First-principles data

TiPd9Al2 in P4/mmm, Li substituting for Pd (site 3 of 4), 1 in 36 / SevenNet-0 (machine-learned potential) / substitution energy -0.69 eV
Sc4PS4 in I4/m, #87, V_S^{0}, 36-atom cell, from the pure elements / PET-OMAD-S (machine-learned potential) / formation energy 4.30 eV
ordered LaTe0.75S0.25 in R-3m, #166, V_Te^{0} (site 2 of 2), 32-atom cell / HISS / density of states within about 0.4 eV of the Fermi level 0.462 states/eV per atom
(110)-oriented Ca5RhPd4 surface in P4/mmm, #123, 9.9 Å film / r²SCAN+rVV10 / density of states within about 0.2 eV of the Fermi level 0.369 states/eV per atom
(001)-oriented Ru4Ni surface in Immm, #71, 13.1 Å film / LDA / work function 4.83 eV
(100)-oriented Sc5GeTe5 surface in C2/m, #12, 12.1 Å film / SG4 / density of states within about 0.2 eV of the Fermi level 0.400 states/eV per atom
Pd4PtTe in C2/m, #12 / PBEsol (remark: doubtful: the cell and its end members may not have kept one structure) / energy of mixing from Pd5Te and Pt5Te in the C2/m structure -10.91 meV/atom
Sc3GaO in Cmcm / GAM / computed band gap 0.00 eV
GeS2 in Fdd2, #43 / HSE06 / computed widest gap near the Fermi level 3.539 eV / computed gap between filled and empty levels 3.539 eV [lab value: GeS2 (phase not stated): band gap 3.4 eV]
(010)-oriented MgHg2Te3 surface in Cc, #9, 20.6 Å film / MS-B86bl / ionization potential 5.00 eV
Hf6ZrCN6 in R3m, neutral Hf vacancy (site 3 of 6), 42-atom cell / rev-vdW-DF2 / density of states within about 0.4 eV of the Fermi level 0.237 states/eV per atom
MnNb2S6 in C2/m, #12, sheet, 1 layer / rVV10 (remark: not the ground state) / computed band gap 0.00 eV
La5In3 in C2/c, neutral La-on-In antisite (next to 2 In and 8 La), 32-atom cell / PBEsol / density of states within about 0.4 eV of the Fermi level 1.192 states/eV per atom
Mg2RhAu in P4/mmm, #123, Mg_Rh^{0}, 32-atom cell, from the pure elements / AM05 (remark: doubtful: it includes the strain energy of another functional's geometry) / formation energy 0.97 eV
NbMo4SSe9 in Cm / r²SCAN+D3(BJ) / density of states within about 0.4 eV of the Fermi level 0.341 states/eV per atom
Zr2RuZn in P4/mmm, #123, Ir_Ru, 1 in 8 / HSE06 / density of states within about 0.4 eV of the Fermi level 0.346 states/eV per atom